DFT results

CoLuGe (space group Pnma) by r²SCAN => density 10.18 g/cm³, energy above competing phases -9 meV/atom, cohesive energy 4.95 eV/atom, states at Fermi level 0.36 per eV per atom
InBa2O (space group Cmcm) by r2SCAN+rVV10 => density 5.86 g/cm³, energy above competing phases 96 meV/atom, cohesive energy 4.10 eV/atom, states at Fermi level 0.31 per eV per atom